{"compound": "Li6MgCl8 Suzuki phase", "method": "r2SCAN+rVV10", "crystallographic density Dx [g/cm3]": 2.19, "formation energy with respect to competing phases [meV atom⁻¹]": -1, "crystal binding energy relative to isolated atoms [eV per atom]": 3.62}
{"compound": "NiPd4", "space_group": "I4/mmm, No. 139", "method": "r2SCAN meta-GGA", "crystallographic density Dx [g/cm3]": 11.36, "formation energy with respect to competing phases [meV atom⁻¹]": 2, "crystal binding energy relative to isolated atoms [eV per atom]": 4.23, "total density of states (TDOS) at EF [per eV per atom]": 0.95}
{"compound": "Mg4PtCu", "space_group": "I422, No. 97", "method": "r2SCAN meta-GGA", "crystallographic density Dx [g/cm3]": 5.45, "formation energy with respect to competing phases [meV atom⁻¹]": 23, "crystal binding energy relative to isolated atoms [eV per atom]": 3.17, "total density of states (TDOS) at EF [per eV per atom]": 0.36}
{"compound": "CuRhSnS4", "space_group": "Imma, No. 74", "method": "r2SCAN+rVV10", "crystallographic density Dx [g/cm3]": 5.32, "formation energy with respect to competing phases [meV atom⁻¹]": -67, "crystal binding energy relative to isolated atoms [eV per atom]": 4.28}
{"compound": "Nb3N2", "space_group": "R-3c, No. 167", "method": "r2SCAN+rVV10", "crystallographic density Dx [g/cm3]": 8.24, "formation energy with respect to competing phases [meV atom⁻¹]": 32, "crystal binding energy relative to isolated atoms [eV per atom]": 7.18, "total density of states (TDOS) at EF [per eV per atom]": 0.50}
{"compound": "MoSi2-type Au2Al", "system": "spin-paired calculation", "method": "r2SCAN meta-GGA", "crystallographic density Dx [g/cm3]": 14.22, "crystal binding energy relative to isolated atoms [eV per atom]": 3.79, "total density of states (TDOS) at EF [per eV per atom]": 0.221}
{"compound": "TaSi", "space_group": "Pnma, No. 62", "method": "r2SCAN meta-GGA", "crystallographic density Dx [g/cm3]": 11.45, "crystal binding energy relative to isolated atoms [eV per atom]": 6.74, "total density of states (TDOS) at EF [per eV per atom]": 0.47}
{"compound": "ZrHg2", "space_group": "I4/mmm, No. 139", "method": "r2SCAN meta-GGA", "crystallographic density Dx [g/cm3]": 12.76, "formation energy with respect to competing phases [meV atom⁻¹]": 11, "crystal binding energy relative to isolated atoms [eV per atom]": 2.36, "total density of states (TDOS) at EF [per eV per atom]": 0.54}
{"compound": "TaSbO4", "space_group": "Pnna, No. 52", "method": "r2SCAN meta-GGA", "crystallographic density Dx [g/cm3]": 7.41, "formation energy with respect to competing phases [meV atom⁻¹]": -36, "crystal binding energy relative to isolated atoms [eV per atom]": 6.03, "expt.": "TaSbO4 (stibiotantalite, Pna21): density 7.5 g/cm³ (single crystal, specific gravity)"}
{"compound": "Sb2OF8", "space_group": "P2/c, No. 13", "method": "r2SCAN+rVV10", "crystallographic density Dx [g/cm3]": 4.54, "formation energy with respect to competing phases [meV atom⁻¹]": 60, "crystal binding energy relative to isolated atoms [eV per atom]": 3.67}
{"compound": "Ni2CrS4", "space_group": "C2/m, No. 12", "method": "r2SCAN meta-GGA", "crystallographic density Dx [g/cm3]": 4.56, "formation energy with respect to competing phases [meV atom⁻¹]": 76, "crystal binding energy relative to isolated atoms [eV per atom]": 4.13, "total density of states (TDOS) at EF [per eV per atom]": 0.40}
{"compound": "Zr3WN6", "space_group": "Ia-3", "method": "r2SCAN meta-GGA", "crystallographic density Dx [g/cm3]": 7.20, "formation energy with respect to competing phases [meV atom⁻¹]": 26, "crystal binding energy relative to isolated atoms [eV per atom]": 6.76}
{"compound": "CaNi3Ga2", "space_group": "P6/mmm", "method": "r2SCAN meta-GGA", "crystallographic density Dx [g/cm3]": 6.64, "formation energy with respect to competing phases [meV atom⁻¹]": 11, "crystal binding energy relative to isolated atoms [eV per atom]": 4.06, "total density of states (TDOS) at EF [per eV per atom]": 0.35}
{"compound": "Ca2Rh3Zn", "space_group": "R-3m", "method": "r2SCAN meta-GGA", "crystallographic density Dx [g/cm3]": 7.13, "formation energy with respect to competing phases [meV atom⁻¹]": -23, "crystal binding energy relative to isolated atoms [eV per atom]": 4.16, "total density of states (TDOS) at EF [per eV per atom]": 0.55}
{"compound": "Pb31VSe32", "space_group": "I4/mmm", "method": "r2SCAN+rVV10", "crystallographic density Dx [g/cm3]": 8.15, "formation energy with respect to competing phases [meV atom⁻¹]": 15, "crystal binding energy relative to isolated atoms [eV per atom]": 3.60}
{"compound": "Ta5W3", "space_group": "P4/mmm, No. 123", "method": "r2SCAN meta-GGA", "crystallographic density Dx [g/cm3]": 17.68, "formation energy with respect to competing phases [meV atom⁻¹]": 2, "crystal binding energy relative to isolated atoms [eV per atom]": 8.01, "total density of states (TDOS) at EF [per eV per atom]": 0.86}
{"compound": "In6Se7", "space_group": "P21/m, No. 11", "method": "r2SCAN+rVV10", "crystallographic density Dx [g/cm3]": 6.16, "formation energy with respect to competing phases [meV atom⁻¹]": 16, "crystal binding energy relative to isolated atoms [eV per atom]": 3.32, "total density of states (TDOS) at EF [per eV per atom]": 0.00}
{"compound": "TbCu2Ga3", "space_group": "P6/mmm", "method": "r2SCAN meta-GGA", "crystallographic density Dx [g/cm3]": 8.50, "formation energy with respect to competing phases [meV atom⁻¹]": 44, "total density of states (TDOS) at EF [per eV per atom]": 0.25}
{"compound": "AgInTeSe", "space_group": "I212121, No. 24", "method": "r2SCAN+rVV10", "crystallographic density Dx [g/cm3]": 5.86, "formation energy with respect to competing phases [meV atom⁻¹]": 11, "crystal binding energy relative to isolated atoms [eV per atom]": 3.16}
{"compound": "Nb3Si2", "space_group": "P4/mbm, No. 127", "method": "r2SCAN meta-GGA", "crystallographic density Dx [g/cm3]": 7.01, "formation energy with respect to competing phases [meV atom⁻¹]": 16, "crystal binding energy relative to isolated atoms [eV per atom]": 6.43, "total density of states (TDOS) at EF [per eV per atom]": 0.66}
{"compound": "LiBa3Mg", "space_group": "Cmcm, No. 63", "method": "DFT (PBEsol)", "crystallographic density Dx [g/cm3]": 3.36, "formation energy with respect to competing phases [meV atom⁻¹]": 32, "total density of states (TDOS) at EF [per eV per atom]": 1.54}
{"compound": "Ni14Pd2Si16C", "space_group": "P1, No. 1", "system": "spin-paired calculation", "method": "r2SCAN meta-GGA", "crystallographic density Dx [g/cm3]": 6.18, "crystal binding energy relative to isolated atoms [eV per atom]": 5.08, "total density of states (TDOS) at EF [per eV per atom]": 0.276}
{"compound": "SrIn2Sn2", "space_group": "P-3m1, No. 164", "method": "r2SCAN meta-GGA", "crystallographic density Dx [g/cm3]": 5.81, "formation energy with respect to competing phases [meV atom⁻¹]": 8, "crystal binding energy relative to isolated atoms [eV per atom]": 2.99, "total density of states (TDOS) at EF [per eV per atom]": 0.19}
{"compound": "TlPb2Se3", "space_group": "Immm", "method": "r2SCAN+rVV10", "crystallographic density Dx [g/cm3]": 8.35, "formation energy with respect to competing phases [meV atom⁻¹]": 27, "crystal binding energy relative to isolated atoms [eV per atom]": 3.32, "total density of states (TDOS) at EF [per eV per atom]": 0.29}